First-principles data

At the DFT-r2SCAN level, ScHfRh2 (P4/mmm) shows a wavelength (dip in reflectance) of 420 nm and a reflectance (dip in reflectance) of 31 %.

At the DFT-r2SCAN level, BaPd2As2 (P2_1/m) shows a wavelength (dip in reflectance) of 450 nm and a reflectance (dip in reflectance) of 23 %.

At the DFT-r2SCAN level, Ra2LuPoO6 (Fm-3m) shows a wavelength (dip in reflectance) of 490 nm and a reflectance (dip in reflectance) of 5 %.

According to DFT-r2SCAN, Sr2PtZn (P2_1/m) has a wavelength (dip in reflectance) of 670 nm and a reflectance (dip in reflectance) of 46 %.

At the DFT-r2SCAN level, Ca2Ru2BP2 (C2/m) shows a wavelength (dip in reflectance) of 540 nm and a reflectance (dip in reflectance) of 37 %.

According to DFT-r2SCAN, CaPt4Tl (F-43m) has a wavelength (dip in reflectance) of 510 nm and a reflectance (dip in reflectance) of 54 %.

According to DFT-r2SCAN, Sc5HfPd4 (P4/mmm) has a wavelength (dip in reflectance) of 400 nm and a reflectance (dip in reflectance) of 27 %.

At the DFT-r2SCAN level, Ca4RhAu2 (R-3m) shows a wavelength (dip in reflectance) of 740 nm and a reflectance (dip in reflectance) of 55 %.

According to DFT-r2SCAN, Ca3Cu4Si4 (Immm) has a wavelength (dip in reflectance) of 690 nm and a reflectance (dip in reflectance) of 36 %.

According to DFT-r2SCAN, Mg5InGa (P4/mmm) has a wavelength (dip in reflectance) of 540 nm and a reflectance (dip in reflectance) of 72 %.

At the DFT-r2SCAN level, ScAg2Zn (I-4m2) shows a wavelength (dip in reflectance) of 400 nm and a reflectance (dip in reflectance) of 37 %.

At the DFT-r2SCAN level, TiAu2Zn2 (Cmcm) shows a wavelength (dip in reflectance) of 410 nm and a reflectance (dip in reflectance) of 46 %.

At the DFT-r2SCAN level, Y2Fe3Co (R-3m) shows a wavelength (dip in reflectance) of 400 nm and a reflectance (dip in reflectance) of 49 %.

According to DFT-r2SCAN, Zr2TeSe2 (C2/c) has a wavelength (dip in reflectance) of 650 nm and a reflectance (dip in reflectance) of 28 %.

According to DFT-r2SCAN, ZrPd2Au2 (C2/m) has a wavelength (dip in reflectance) of 390 nm and a reflectance (dip in reflectance) of 47 %.

According to DFT-r2SCAN, Sc2Rh4Ga3 (C2/m) has a wavelength (dip in reflectance) of 460 nm and a reflectance (dip in reflectance) of 44 %.

According to DFT-r2SCAN, Mg3RhAg (Cmcm) has a wavelength (dip in reflectance) of 520 nm and a reflectance (dip in reflectance) of 48 %.

According to r2SCAN+rVV10, La2Pd2Te (P4/mbm) has a wavelength (dip in reflectance) of 510 nm and a reflectance (dip in reflectance) of 40 %.

At the DFT-r2SCAN level, Y2RuZn (P4/mmm) shows a wavelength (dip in reflectance) of 400 nm and a reflectance (dip in reflectance) of 44 %.

According to DFT-r2SCAN, Hf4PdAu (P4/mmm) has a wavelength (dip in reflectance) of 470 nm and a reflectance (dip in reflectance) of 49 %.

According to DFT-r2SCAN, SrCa2Mg3 (P4/mmm) has a wavelength (dip in reflectance) of 650 nm and a reflectance (dip in reflectance) of 57 %.

According to DFT-r2SCAN, WRhP2 (P6_3/mmc) has a wavelength (dip in reflectance) of 560 nm and a reflectance (dip in reflectance) of 46 %.

At the DFT-r2SCAN level, Fe4Rh (I4/mmm) shows a wavelength (dip in reflectance) of 620 nm and a reflectance (dip in reflectance) of 53 %.

According to DFT-r2SCAN, Ti5InSb2 (I4/mcm) has a wavelength (dip in reflectance) of 470 nm and a reflectance (dip in reflectance) of 40 %.

According to r2SCAN+rVV10, La6PSe3S2 (C2/m) has a wavelength (dip in reflectance) of 570 nm and a reflectance (dip in reflectance) of 11 %.

According to DFT-r2SCAN, Ca3AgIn (Cmcm) has a wavelength (dip in reflectance) of 460 nm and a reflectance (dip in reflectance) of 37 %.

At the DFT-r2SCAN level, TbAu2Si2 (I4/mmm) shows a wavelength (dip in reflectance) of 630 nm and a reflectance (dip in reflectance) of 47 %.

At the DFT-r2SCAN level, BaPt2GaGe (I4mm) shows a wavelength (dip in reflectance) of 570 nm and a reflectance (dip in reflectance) of 38 %.

According to DFT-r2SCAN, ScPd6Au (P4/mmm) has a wavelength (dip in reflectance) of 650 nm and a reflectance (dip in reflectance) of 49 %.

At the DFT-r2SCAN level, Zr2Ni2Cu2InAl (P-4m2) shows a wavelength (dip in reflectance) of 520 nm and a reflectance (dip in reflectance) of 39 %.

According to DFT-r2SCAN, Sc2Zn5In (Cmcm) has a wavelength (dip in reflectance) of 470 nm and a reflectance (dip in reflectance) of 42 %.

According to r2SCAN+rVV10, Na2CuSb2 (C2/m) has a wavelength (dip in reflectance) of 550 nm and a reflectance (dip in reflectance) of 34 %.